Calculated properties

Calculations on As on Hf's site in monoclinic HfO2 (P21/c) (net spin 1 μB at charge -2 and 0 μB at charge -3) with HSE06 (remark: one charge is never the lowest (negative U); the same atoms are lower as another defect; such energies were too low in their lab check) yield a vertical optical ionization energy, electron to the conduction band, initial charge state -3 of 1.86 eV.